{"formula": "clean monoclinic ZrO2(-111) surface", "case": "recoil ejection of O from the surface, kick 25° from the outward normal at a random open azimuth to the O atom, which has 2 O-Zr bonds to the surface and is outermost, 1.33 nm² cell at 0 K, one trajectory after a recoil of 13.18 eV", "xc": "r2SCAN molecular dynamics", "rise of the O (at 5.11 fs) [Å]": 0.57, "rise of the O (at 9.92 fs) [Å]": 1.04, "rise of the O (at 16.31 fs) [Å]": 1.55, "rise of the O (at 23.44 fs) [Å]": 2.02, "rise of the O (at 32.38 fs) [Å]": 2.50, "rise of the O (at 44.7 fs) [Å]": 3.04}